DFT results

Formula	Symmetry	System	Functional	Result
Ga4As3Sb	R3m	-2.4% biaxial strain in the (0001) plane	DFT (r2SCAN)	energy relative to the unstrained cell 14.49 meV/atom; mean in-plane stress, positive in tension -4.059 GPa
Ga2AlPAs2	P3m1	+2.4% uniaxial strain along [0001], other dimensions held	MACE-MPA-0 (machine-learned potential)	energy relative to the unstrained cell 5.537 meV/atom; uniaxial stress, positive in tension 3.202 GPa
PtPdNi$_2$Si$_4$	Pm, monoclinic	under biaxial strain of -1% in the (001) plane	MACE-MPA-0 (machine-learned potential)	energy relative to the unstrained cell 1.965 meV/atom; mean in-plane stress, positive in tension -2.342 GPa
Ga₂AsBr	R3m	+1% equibiaxial strain in (0001), other strain components zero	DFT (LDA)	energy relative to the unstrained cell 1.547 meV/atom; mean in-plane stress, positive in tension 0.921 GPa